Calculated properties

Within PBEsol, a lead-for-bismuth substitution (Pb_{Bi}) in BiLi3S3 (R3c, No. 161) (dopant: Pb, 12.5%) (remark: doubtful: the moment doesn't fit the electron count, so bands are partly filled on this k-mesh) is found to have a net magnetic moment of the simulation cell (spin only) of 0.750 μ_B and a max. atomic spin moment m_s of 0.081 μ_B.